Computed values

According to r²SCAN, Au3Bi in Pm-3n has a theoretical density of 15.89 g/cm^3, a cohesive energy of 2.96 eV per atom and a DOS(EF) of 0.423 per eV per atom. At the r²SCAN level, TaNbB4 in Pmmm shows a theoretical density of 9.57 g/cm^3, a cohesive energy of 7.25 eV per atom and a DOS(EF) of 0.328 per eV per atom. Measurements on KMnCl3 (tetragonal perovskite) find a density of 2.67 g/cm³ (flotation in toluene). At the r2SCAN+U+rVV10 level, KMnCl3 in Pm-3m shows a theoretical density of 2.68 g/cm^3 and a formation energy with respect to competing phases of 28 meV atom⁻¹. At the r2SCAN+U level, Ni2FeSbO6 in R-3 shows a theoretical density of 5.98 g/cm^3 and a formation energy with respect to competing phases of 73 meV atom⁻¹. At the r2SCAN+rVV10 level, Zn4Te5 in C2 shows a theoretical density of 5.70 g/cm^3, a formation energy with respect to competing phases of 69 meV atom⁻¹ and a cohesive energy of 2.54 eV per atom. At the r²SCAN level, LiCaBr3 in Imm2 shows a theoretical density of 3.30 g/cm^3, a formation energy with respect to competing phases of 28 meV atom⁻¹ and a cohesive energy of 3.59 eV per atom. According to optB86b-vdW, BiSbTe2S in R3m has a theoretical density of 6.70 g/cm^3 and a formation energy with respect to competing phases of 0 meV atom⁻¹. According to r²SCAN, Ba2ZrTeO6 in R3m has a theoretical density of 6.27 g/cm^3 and a cohesive energy of 5.60 eV per atom. According to r²SCAN, ScMgRhPt in P4/nmm has a theoretical density of 9.50 g/cm^3, a formation energy with respect to competing phases of -10 meV atom⁻¹, a cohesive energy of 5.23 eV per atom and a DOS(EF) of 0.27 per eV per atom. At the r²SCAN level, Hf2Be2Zn in Cmmm shows a theoretical density of 9.85 g/cm^3, a formation energy with respect to competing phases of 35 meV atom⁻¹, a cohesive energy of 4.59 eV per atom and a DOS(EF) of 0.46 per eV per atom. According to optB86b-vdW, rubidium stannate (Rb2SnO3) in Cmc2_1 has a theoretical density of 4.88 g/cm^3 and a formation energy with respect to competing phases of -43 meV atom⁻¹. According to r2SCAN+D4, Li3Rh in P6/mmm has a theoretical density of 3.71 g/cm^3, a formation energy with respect to competing phases of 52 meV atom⁻¹ and a DOS(EF) of 0.28 per eV per atom. At the r²SCAN level, Be2SiP3 in Imm2 shows a theoretical density of 2.38 g/cm^3, a formation energy with respect to competing phases of 128 meV atom⁻¹, a cohesive energy of 4.03 eV per atom and a DOS(EF) of 0.27 per eV per atom. At the GGA-PBEsol level, Li2HgBr4 in P-42m shows a theoretical density of 4.48 g/cm^3. At the r²SCAN level, AlSn2TaO8 in P2 shows a theoretical density of 7.24 g/cm^3, a formation energy with respect to competing phases of 46 meV atom⁻¹ and a cohesive energy of 5.89 eV per atom. According to r2SCAN+rVV10, TlInTe in R-3m has a theoretical density of 7.67 g/cm^3, a cohesive energy of 2.78 eV per atom and a DOS(EF) of 0.347 per eV per atom. According to r2SCAN+rVV10, RbGdCl4 in P2/c has a theoretical density of 3.36 g/cm^3, a formation energy with respect to competing phases of 63 meV atom⁻¹ and a cohesive energy of 4.27 eV per atom. At the r²SCAN level, FeNbN2 in P6_3/mmc shows a theoretical density of 7.32 g/cm^3, a cohesive energy of 5.86 eV per atom and a DOS(EF) of 0.141 per eV per atom. At the r2SCAN+rVV10 level, Ba3Ga2Se6 in C2/c shows a theoretical density of 5.16 g/cm^3, a formation energy with respect to competing phases of 10 meV atom⁻¹ and a cohesive energy of 4.31 eV per atom. At the r²SCAN level, Ca4Rh3CuH12 in Im-3m shows a theoretical density of 4.72 g/cm^3, a cohesive energy of 3.43 eV per atom and a DOS(EF) of 0.135 per eV per atom. According to r2SCAN+rVV10, BiHgI5 in P4/n has a theoretical density of 5.95 g/cm^3 and a cohesive energy of 1.89 eV per atom. At the r2SCAN+rVV10 level, BiSbS2I2 in P21/m shows a theoretical density of 5.87 g/cm^3, a formation energy with respect to competing phases of 3 meV atom⁻¹ and a cohesive energy of 2.84 eV per atom. In the lab, ZnGeAs2 (I-42d) shows a density of 5.26 g/cm³ (298 K, pycnometry). At the r2SCAN+rVV10 level, zinc germanium arsenide (ZnGeAs2) in Pna2_1 shows a theoretical density of 5.37 g/cm^3, a formation energy with respect to competing phases of 12 meV atom⁻¹ and a cohesive energy of 3.17 eV per atom. At the r²SCAN level, SrGe2 in P-3m1 shows a theoretical density of 5.08 g/cm^3, a formation energy with respect to competing phases of -46 meV atom⁻¹, a cohesive energy of 3.76 eV per atom and a DOS(EF) of 0.09 per eV per atom. According to r2SCAN+rVV10, SrB2C2 in I4/mcm has a theoretical density of 3.76 g/cm^3, a formation energy with respect to competing phases of -49 meV atom⁻¹ and a cohesive energy of 6.38 eV per atom. According to r2SCAN+rVV10, Li2HfS3 in R-3 has a theoretical density of 4.55 g/cm^3, a formation energy with respect to competing phases of 22 meV atom⁻¹ and a cohesive energy of 4.92 eV per atom. At the r2SCAN+rVV10 level, WB2O6 in Cm shows a theoretical density of 4.54 g/cm^3 and a cohesive energy of 6.63 eV per atom. According to r2SCAN+rVV10, InRhTe2 in P-3m1 has a theoretical density of 7.60 g/cm^3, a formation energy with respect to competing phases of 139 meV atom⁻¹, a cohesive energy of 3.71 eV per atom and a DOS(EF) of 0.27 per eV per atom. As measured, LiI (B1, Fm-3m) has a density of 4.06 g/cm³. As measured, LiI (Fm-3m) has a cohesive energy of 128.5 kcal/mol. According to r2SCAN+rVV10, hexagonal lithium iodide has a theoretical density of 3.46 g/cm^3, a formation energy with respect to competing phases of -937 meV atom⁻¹ and a cohesive energy of 2.90 eV per atom. At the r2SCAN+rVV10 level, LaBi3S6 in Pmc21 shows a theoretical density of 6.33 g/cm^3, a formation energy with respect to competing phases of 23 meV atom⁻¹ and a cohesive energy of 3.99 eV per atom. According to r²SCAN, Li3Pt3BeB in P-6 has a theoretical density of 10.81 g/cm^3, a formation energy with respect to competing phases of 49 meV atom⁻¹, a cohesive energy of 4.56 eV per atom and a DOS(EF) of 0.21 per eV per atom. According to r²SCAN, FrHg2 in Imma has a theoretical density of 8.56 g/cm^3, a formation energy with respect to competing phases of -25 meV atom⁻¹ and a DOS(EF) of 0.59 per eV per atom.